First-principles data

## HfNTa (Pmn2_1, orthorhombic), same cell size and shape as HfZrN
DFT-HSE06 results
calculated E_gap: 0.00 eV

## As3GaIn5PSb2 (P1, triclinic), (010) in-plane biaxial strain of -2.4%
DFT-HSE06 results
calculated E_gap: 0.38 eV